Pb5S4Te (C2/m), (110) surface, 8.2 Å film by PET-OMat-S (machine-learned potential) => specific surface energy 0.29 J m⁻²
Pt2Mo-type Ni<sub>2</sub>Mo, (110) surface plane, 6.3 Å film by MACE-MPA-0 (machine-learned potential) => specific surface energy 2.25 J m⁻²
CuPt-ordered In2AsSb (R3m), (11-20) surface, 8.9 Å film by WC => specific surface energy 0.45 J m⁻²
FeB-type hafnium monosilicide, (100) surface plane, 3.4 Å film by GGA-PBEsol => specific surface energy 2.65 J m⁻²